| formula | system | functional | remark | result |
|---|---|---|---|---|
| Ga vacancy near the Al2O3/In0.5Ga0.5As(001) (As-terminated) interface | interface 2 (lower, As-terminated In0.5Ga0.5As (001) vs Al2O3), 8.4 Å into In0.5Ga0.5As, site with 4 As bonds | DFT (r2SCAN) | one site in one model; one charge is only metastable; the same calculation in HSE06 missed its lab check | thermodynamic charge-state transition energy (-2/-3) from the valence band top of In0.5Ga0.5As 0.40 eV |
| gallium vacancy in the vicinity of the interface between a pseudomorphic In0.5Ga0.5As layer and InP(001) | 5.2 Å deep in In0.5Ga0.5As, measured from interface 1, 4-fold coordinated by As | TASK | one site in one model; a metastable level in HSE06; a broken-symmetry spin state; the same calculation in HSE06 missed its lab check | thermodynamic charge-state transition energy (-1/-2) from the valence band top of In0.5Ga0.5As 0.17 eV |